First-principles data

O vacancy near the interface of orthorhombic Hf0.5Zr0.5O2(100) on amorphous SiO2, 2.1 Å into the amorphous SiO2 from interface 2, at a site bonded to 2 Si | TASK (remark: one site in one model; a metastable level in HSE06; not converged with the cell's size; the same calculation in HSE06 missed its lab check) | defect charge transition energy (+2/+1) above the valence band edge of orthorhombic Hf0.5Zr0.5O2 1.86 eV